{"formula": "NaNpO3", "sg": "Cc", "xc": "r2SCAN+U", "ΔEf [eV per atom]": -2.88}
{"formula": "ZnInMoO4", "sg": "Imma", "xc": "r2SCAN+U", "maximum integrated spin magnetization within an atomic sphere [μ_B]": 1.76, "altermagnetic stabilisation energy, min E_other − min EAM [meV per magnetic atom]": -1.6}